r2SCAN+rVV10 gives CH4 adsorbed on bare TiC(100) (coverage 0.82 per nm², intact) a min. nonbonded d(H···Ti), H in adsorbate, Ti in surface of 2.74 Å and a maximum change in C–H bond length upon adsorption of 0.004 Å.